Calculated properties

Calculations on Mg and Si co-doped wurtzite AlN (16.7% and 16.7% of cation sites, respectively) ((0001) thin film under -3% biaxial strain, one quasirandom Al<sub>32</sub>Mg<sub>8</sub>Si<sub>8</sub>N<sub>48</sub> supercell) with LDA (remark: the same calculation in r2SCAN+rVV10 missed its lab check) yield an electronic dielectric constant in the basal plane of 4.45 and an electronic dielectric constant along [0001] of 4.75.